Within LDA, CdF6K2Na [I4/m] (remark: doubtful: the average over energy may be far from the value at the Fermi level itself, and can even change the other way) is found to have a density of states within about 0.4 eV of the Fermi level of 0.577 states/eV per atom.

IrSb2Zr6 [P31m] was studied in r²SCAN, where its density of states within about 0.4 eV of the Fermi level equals 0.739 states/eV per atom.

Within HSE06, Ca3In12Y [P4/mmm] (remark: doubtful) is found to have a density of states within about 0.4 eV of the Fermi level of 0.411 states/eV per atom.

A neutral Pt monovacancy (11-fold site) in PPt5Sn [P4/mmm] (simulation box of 28 atoms) was studied in r2SCAN-L, where its density of states within about 0.4 eV of the Fermi level equals 0.369 states/eV per atom.

Within BEEF-vdW, Ca4CoIrRu2Sn8 [Cm] is found to have a density of states within about 0.4 eV of the Fermi level of 0.527 states/eV per atom.

A Cd dopant on a Pd site (next to 7 Ga, 1 Hf and 6 Pd) in Ga2HfPd3 [P-3m1] (1 out of 18) was studied in r²SCAN, where its density of states within about 0.4 eV of the Fermi level equals 0.428 states/eV per atom.

A neutral Pt monovacancy (site 3 of 4) in NbPt9Zr2 [P4/mmm] (simulation box of 24 atoms) was studied in r²SCAN (remark: doubtful: the average over energy may be far from the value at the Fermi level itself, and can even change the other way), where its density of states within about 0.4 eV of the Fermi level equals 0.546 states/eV per atom.

Within r2SCAN+rVV10, a Fe dopant on a Cu site in Cu2NiSn4 [R-3m] (1 out of 8) is found to have a density of states within about 0.4 eV of the Fermi level of 0.393 states/eV per atom, a spin polarisation near the Fermi level of -3.35 %, a net spin moment of the cell of 2.674 μB and a largest spin moment on one atom of 2.614 μB.

Within WC, an Au dopant on a Co site in CoLa [R-3m] (1 out of 14) is found to have a density of states within about 0.4 eV of the Fermi level of 1.491 states/eV per atom.

Within r²SCAN, a neutral Bi-on-Sb antisite (site 1 of 2) in BiSb5Sr8 [I-4] (simulation box of 28 atoms) is found to have a density of states within about 0.4 eV of the Fermi level of 0.732 states/eV per atom.

Ir4Sn7Zn [Immm] (dopants close together) was studied in HSE06, where its density of states within about 0.4 eV of the Fermi level equals 0.433 states/eV per atom.

A Ni dopant on a Rh site (8-fold site) in Ga3Rh4Sc [R-3m] (1 out of 16) was studied in HSE06, where its density of states within about 0.4 eV of the Fermi level equals 0.241 states/eV per atom.